ReTeSe (F-43m) / AMSET without the carriers' screening of phonons (r2SCAN's bands fitted to HSE06's, with spin-orbit coupling) / μ_e (AMSET, 600 K) 37 cm2/V·s / peak n-type thermoelectric power factor S²σ at 600 K from AMSET 38.3 μW/(cm K²) / peak n-type ZT at 600 K with an assumed lattice thermal conductivity 1.35 / second-best-axis μ_n at 600 K computed with AMSET 37 cm2/V·s / polar optical phonon scattering rate of electrons in the pure crystal at 600 K 15.5 per ps / fraction of electron scattering due to polar phonons in the pure crystal at 600 K 89 %
Ca3SnSe4 (R-3m), temperature: 600, bands: hse06, carriers: electrons, doping: 19 / AMSET without the carriers' screening of phonons (r2SCAN's bands fitted to HSE06's, with spin-orbit coupling) / μ_e (AMSET, 600 K) 14 cm2/V·s / second-best-axis μ_n at 600 K computed with AMSET 20 cm2/V·s / fraction of electron scattering due to polar phonons in the pure crystal at 600 K 98 % / polar optical phonon scattering rate of electrons in the pure crystal at 600 K 326.3 per ps / electron mobility at n = 10¹⁹ cm⁻³ and 600 K (AMSET) 13 cm2/V·s / electrical conductivity σ calculated with AMSET for 10¹⁹ cm⁻³ electron doping at 600 K 21 S/cm
BiAs2S4 (P1) / AMSET without the carriers' screening of phonons (r2SCAN's bands fitted to HSE06's, with spin-orbit coupling) / μ_e (AMSET, 600 K) 3 cm2/V·s / peak n-type thermoelectric power factor S²σ at 600 K from AMSET 2.8 μW/(cm K²) / AMSET thermopower at n = 10¹⁹ cm⁻³ and T = 600 K -428 μV/K / peak n-type ZT at 600 K with an assumed lattice thermal conductivity 0.15 / second-best-axis μ_n at 600 K computed with AMSET 3 cm2/V·s / polar optical phonon scattering rate of electrons in the pure crystal at 600 K 397.5 per ps
orthorhombic Te3Y2 (Fddd, orthorhombic) / AMSET without the carriers' screening of phonons (r2SCAN's bands fitted to HSE06's, with spin-orbit coupling) / μ_e (AMSET, 600 K) 29 cm2/V·s / peak n-type thermoelectric power factor S²σ at 600 K from AMSET 14.2 μW/(cm K²) / AMSET thermopower at n = 10¹⁹ cm⁻³ and T = 600 K -370 μV/K / peak n-type ZT at 600 K with an assumed lattice thermal conductivity 0.57 / second-best-axis μ_n at 600 K computed with AMSET 29 cm2/V·s / polar optical phonon scattering rate of electrons in the pure crystal at 600 K 169.1 per ps
CaAl2P2 (P63/mmc) / AMSET without the carriers' screening of phonons (r2SCAN's bands fitted to HSE06's, with spin-orbit coupling) / μ_e (AMSET, 600 K) 56 cm2/V·s / peak n-type thermoelectric power factor S²σ at 600 K from AMSET 38.2 μW/(cm K²) / AMSET thermopower at n = 10¹⁹ cm⁻³ and T = 600 K -419 μV/K / peak n-type ZT at 600 K with an assumed lattice thermal conductivity 1.13 / second-best-axis μ_n at 600 K computed with AMSET 81 cm2/V·s / polar optical phonon scattering rate of electrons in the pure crystal at 600 K 75.6 per ps
Ag2CdSiTeS3 (Cm) / AMSET without the carriers' screening of phonons (r2SCAN's bands fitted to HSE06's, with spin-orbit coupling) / μ_e (AMSET, 600 K) 75 cm2/V·s / peak n-type thermoelectric power factor S²σ at 600 K from AMSET 4.1 μW/(cm K²) / AMSET thermopower at n = 10¹⁹ cm⁻³ and T = 600 K -198 μV/K / peak n-type ZT at 600 K with an assumed lattice thermal conductivity 0.21 / second-best-axis μ_n at 600 K computed with AMSET 73 cm2/V·s / polar optical phonon scattering rate of electrons in the pure crystal at 600 K 98.2 per ps
chalcopyrite GaLiTe2 / AMSET without the carriers' screening of phonons (r2SCAN's bands fitted to HSE06's, with spin-orbit coupling) / μ_e (AMSET, 600 K) 14 cm2/V·s / peak n-type thermoelectric power factor S²σ at 600 K from AMSET 15.3 μW/(cm K²) / AMSET thermopower at n = 10¹⁹ cm⁻³ and T = 600 K -466 μV/K / peak n-type ZT at 600 K with an assumed lattice thermal conductivity 0.66 / second-best-axis μ_n at 600 K computed with AMSET 16 cm2/V·s / polar optical phonon scattering rate of electrons in the pure crystal at 600 K 129.7 per ps
monoclinic ordered RuSe0.5S1.5 (P21, monoclinic) / AMSET without the carriers' screening of phonons (r2SCAN's bands fitted to HSE06's, with spin-orbit coupling) / μ_e (AMSET, 600 K) 185 cm2/V·s / peak n-type thermoelectric power factor S²σ at 600 K from AMSET 21.1 μW/(cm K²) / AMSET thermopower at n = 10¹⁹ cm⁻³ and T = 600 K -267 μV/K / peak n-type ZT at 600 K with an assumed lattice thermal conductivity 0.76 / second-best-axis μ_n at 600 K computed with AMSET 185 cm2/V·s / polar optical phonon scattering rate of electrons in the pure crystal at 600 K 24.0 per ps